Calculated properties

With r2SCAN+U, we obtain for NiFe(PO4)2 (R3) a highest spin moment in any atom-centred sphere of 4.00 μ_B.

Calculations on tetragonal Nd2MgNi2 (P4/mbm, no. 127) with r2SCAN yield a minimum Ni–Ni interatomic distance of 2.47 Å, a shortest Nd–Ni distance of 2.93 Å and a shortest Mg–Ni distance of 3.01 Å.

Calculations on rhombohedral C12H25Cl3CuN4 (R3, no. 146) with r2SCAN+rVV10 yield a C 2p electron count per atom (filled states) of 2.9, an occupied C 2p band center relative to the valence band maximum of -5.69 eV, a Cl 3p electron count per atom (filled states) of 5.7 and an occupied Cl 3p band center relative to the valence band maximum of -1.61 eV.

Calculations on rhombohedral ZnMn3Cr8S16 (R3m, no. 160) with r2SCAN yield a Zn 3d electron count per atom (filled states) of 10, an occupied Zn 3d band center relative to the valence band maximum of -6.72 eV, a Mn 3d electron count per atom (filled states) of 5.3, an occupied Mn 3d band center relative to the valence band maximum of -2.62 eV, a Cr 3d electron count per atom (filled states) of 4.7 and an occupied Cr 3d band center relative to the valence band maximum of -2.13 eV.